Calculated properties

triclinic C9H7N5 (P-1, no. 2), P = 3 GPa by DFT-LDA -> mean electron mass 2.71 m_e
LiNbO3-type MgTiO3 (R3c) by GGA-PBEsol -> mean electron mass 1.82 m_e
orthorhombic Ag3NbSe2Te2 (Fmm2, no. 42) by r²SCAN -> mean electron mass 0.64 m_e
tetragonal lead(II) oxide (PbO) (P4/nmm, no. 129) by revTPSS -> mean electron mass 0.26 m_e